Task: estimate the r²SCAN result for O40Si7SnZn16 [No. 8].
Answer: volume 13.8 Å³ per atom

Task: estimate the r²SCAN result for Be8Ge3NiP16Si4 [No. 82].
Answer: volume 16.9 Å³ per atom

Task: estimate the HSE06 result for AgCrF4 [No. 14].
Answer: volume 13.7 Å³ per atom

Task: estimate the HSE06+D3 result for CdP2Sn chalcopyrite.
Answer: volume 24.5 Å³ per atom

Task: estimate the r2SCANh result for B3 BeS (no spin).
Answer: volume 14.4 Å³ per atom

Task: estimate the r²SCAN result for Zr8O3N2 [R-3m].
Answer: volume 14.8 Å³ per atom

Task: estimate the r²SCAN result for hexagonal Laves phase Fe2Ta.
Answer: volume 13.5 Å³ per atom

Q: What does r²SCAN give for GeNbPd [No. 62]?
A: The volume is 15.9 Å³ per atom.